First-principles data

[r2SCAN+rVV10] α-cristobalite SiO2(101) terminated by 4.9 non-geminal single silanol groups per nm², reaction O-Fe(acac)2* + H2O → O-Fe(OH)(acac)* + Hacac (co-reactant's ligand exchange; following O-H* + Fe(acac)3 → O-Fe(acac)2* + Hacac; the grafted Fe is bonded to one O of the surface), slab model with a 1.63 nm² lateral cell: Bader charge of the reacting Fe atom at the transition state = 1.92 e